DFT results

## non-crystalline As₂Se₃, one CO molecule, at one cell's bottleneck, centred 2.24 Å from the nearest atom of the undisturbed glass, closest contact C to As 2.77 Å, at the transition state
r2SCAN+rVV10 results
remark: a learned potential made the glass; one of the path's saddles is unconfirmed, so the barrier may be too low; a lower path may be missing
guest harm. vib. freq. (highest, glass fixed): 2090 cm⁻¹
2nd highest harmonic frequency of the guest (host atoms fixed): 230 cm⁻¹
3rd highest harmonic vibrational wavenumber of the guest in the rigid glass: 150 cm⁻¹
4th highest harmonic frequency from the guest-only partial Hessian: 120 cm⁻¹
5th highest harmonic frequency from the guest-only partial Hessian: 100 cm⁻¹

## non-crystalline WO₃, one N2 molecule, at one cell's bottleneck, centred 3.27 Å from the nearest atom of the undisturbed glass, closest contact N to O 3.15 Å, at the transition state
r2SCAN+rVV10 results
remark: a learned potential made the glass; its cells are open ones, with large voids; the gas only turns or shifts at the saddle; a lower path may be missing; the top is approximate, as no saddle converged
guest harm. vib. freq. (highest, glass fixed): 2500 cm⁻¹
2nd highest harmonic frequency of the guest (host atoms fixed): 80 cm⁻¹
3rd highest harmonic vibrational wavenumber of the guest in the rigid glass: 70 cm⁻¹
4th highest harmonic frequency from the guest-only partial Hessian: 40 cm⁻¹

## non-crystalline TiSi₂O₆, one HCl molecule, at one cell's bottleneck, in a ring of 1 Ti, 7 Si and 8 O atoms, centred 1.76 Å from the nearest atom of the undisturbed glass, closest contact H to O 1.69 Å, at the transition state
r2SCAN+rVV10 results
remark: a learned potential made the glass; bonds of the glass change; for the intact gas, which may also react with the glass; counted from a lower form of the glass
guest harm. vib. freq. (highest, glass fixed): 2530 cm⁻¹
2nd highest harmonic frequency of the guest (host atoms fixed): 810 cm⁻¹
3rd highest harmonic vibrational wavenumber of the guest in the rigid glass: 460 cm⁻¹
4th highest harmonic frequency from the guest-only partial Hessian: 310 cm⁻¹
5th highest harmonic frequency from the guest-only partial Hessian: 230 cm⁻¹

## non-crystalline GeSe₂, one HCl molecule, at one cell's bottleneck, centred 1.69 Å from the nearest atom of the undisturbed glass, closest contact H to Se 2.20 Å, at the transition state
r2SCAN+rVV10 results
remark: a learned potential made the glass; the gas only turns or shifts at the saddle; the barrier is only a lower bound for its path; a lower path may be missing; the top is approximate, as no saddle converged
guest harm. vib. freq. (highest, glass fixed): 2290 cm⁻¹
2nd highest harmonic frequency of the guest (host atoms fixed): 530 cm⁻¹
3rd highest harmonic vibrational wavenumber of the guest in the rigid glass: 420 cm⁻¹
4th highest harmonic frequency from the guest-only partial Hessian: 140 cm⁻¹
5th highest harmonic frequency from the guest-only partial Hessian: 130 cm⁻¹

## non-crystalline Hf₂Si₂O₅N₂, one He atom, at one cell's bottleneck, in a ring of 3 Hf, 2 Si, 2 N and 3 O atoms, centred 1.93 Å from the nearest atom of the undisturbed glass, closest contact He to O 2.08 Å, at the transition state
r2SCAN+rVV10 results
remark: a learned potential made the glass
guest harm. vib. freq. (highest, glass fixed): 620 cm⁻¹
2nd highest harmonic frequency of the guest (host atoms fixed): 410 cm⁻¹

## non-crystalline Y₂Si₂O₇, one H2O molecule, at one cell's bottleneck, centred 1.05 Å from the nearest atom of the undisturbed glass, closest contact H to O 1.55 Å, at the transition state
r2SCAN+rVV10 results
remark: a learned potential made the glass; bonds of the glass change; for the intact gas, which may also react with the glass; what the saddle joins is unconfirmed; the barrier is only a lower bound for its path; a lower path may be missing
guest harm. vib. freq. (highest, glass fixed): 3520 cm⁻¹
2nd highest harmonic frequency of the guest (host atoms fixed): 3020 cm⁻¹
3rd highest harmonic vibrational wavenumber of the guest in the rigid glass: 1650 cm⁻¹
4th highest harmonic frequency from the guest-only partial Hessian: 970 cm⁻¹
5th highest harmonic frequency from the guest-only partial Hessian: 720 cm⁻¹
6th highest harmonic frequency from the guest-only partial Hessian: 590 cm⁻¹